Simulation summary

Calculations on Be-alloyed rock-salt MgO containing 1 Be in place of Mg per 16 formula units ((001) film at -1% biaxial strain, space group Cm) with r2SCAN+rVV10 (remark: not checked against measurements) yield a CN_eff(Be) of 3, a largest beryllium shift from the ideal position of 0.54 Å and a largest oxygen shift from the ideal position of 0.14 Å.